Calculated properties

Calculations on H$_{2}$/Ru(0001) with 1.9 preadsorbed C6H5C2H5 per nm² (1.59 nm² cell, PhEt: ethylbenzene) with rev-vdW-DF2 (remark: an adsorbed state may be short-lived) yield a smallest bond length between H of the adsorbate and Ru of the surface of 1.71 Å and a length of the H–H bond in the adsorbed state of 0.93 Å.